Calculated properties

Compound; Case; Functional; Remark; ¹⁷O quadrupolar coupling constant C_Q [MHz]; η_Q
amorphous InGaZnO4 of low density (5.24 g/cm³); "O atom (bonded to 1 In, 1 Ga and 1 Zn; 3.58 Å from the defect) at an O vacancy (charge 0; the missing O was bonded to 1 Ga and 2 Zn; nearest metals Ga at 1.4 Å, Zn at 1.6 Å, Zn at 2.4 Å, Zn at 3.2 Å and In at 3.5 Å)"; DFT-r2SCAN; "such values missed their lab check; a learned potential made the glass"; 5.34; 0.23